First-principles data

At the r2SCAN+rVV10 level, CH3NH3TlGe2Cl6 (space group P1, No. 1) shows a G of 7 GPa and a modulus of elasticity of 17 GPa.

At the r2SCAN level, SmMnSb2 (space group P4/nmm, No. 129) shows a V/N of 25 Å³/atom.

At the r2SCAN+U level, Mg2Ni2Ta2O9 (space group P-3c1, No. 165) shows a largest atom-resolved magnetic moment of 1.69 μ_B, a saturation magnetic polarisation Js of 0.00 T and a ferromagnetic stabilization energy relative to the lowest competing magnetic order of -1 meV per magnetic atom.

According to r2SCAN, a (100)-oriented surface of Ca3Y3Al2 (space group Im-3m, No. 229) has a surface energy γ of 0.8 J m-2.

At the r2SCANh level, Ga16BiAs15 (space group P-4m2, No. 115) shows a theoretical density of 5.50 g/cm³ and an E_hull (compound itself excluded from the hull) of 17 meV/atom.

At the r2SCAN level, NaCo4As12 (space group Im-3, No. 204) shows a net magnetization of 0.1 μ_B/atom.

According to r2SCAN, Ir3CuSn4 (space group Pmn2_1, No. 31) has a G of 52 GPa and a modulus of elasticity of 139 GPa.

At the MS2 level, W4ReSi10 (space group I4/m, No. 87) shows a net magnetization of 0.0 μ_B/atom.

At the r2SCAN level, the (0001) surface of Hf2W3Al (space group P63/mmc) shows a surface energy γ of 2.6 J m-2.

According to r2SCAN+rVV10, Rb2SbH (space group I4mm) has a net magnetization of 0.0 μ_B/atom.

At the r2SCAN level, Ti9Ta3Sn6C8 (space group Pm, No. 6) shows a theoretical density of 7.91 g/cm³, an E_hull (compound itself excluded from the hull) of 8 meV/atom, a cohesive energy per atom of 6.39 eV/atom and a D(EF) of 0.38 per eV per atom.

According to r2SCAN, Y2(CN2)NCl (space group Cmmm, No. 65) has an enthalpy of formation of -1.6 eV/atom.